DFT results

When NbCuO₃ in R3̄, No. 148 is calculated with DFT-r2SCAN, the Nb–O nearest-neighbor distance is 1.92 Å and the Cu–O nearest-neighbor distance is 2.05 Å.

We ran DFT-r2SCAN on Zn₃AgZr₁₂ in P4/mmm, No. 123 and found that its N(EF) is 0.83 per eV per atom.